First-principles data

[r2SCAN+D3(BJ)] monoclinic tin(IV) chloride in No. 13, biaxial ε∥ = +1.6%, (001) plane: strain energy Es = 0.456 meV per atom, direction-averaged in-plane stress σip (positive for tension) = 0.346 GPa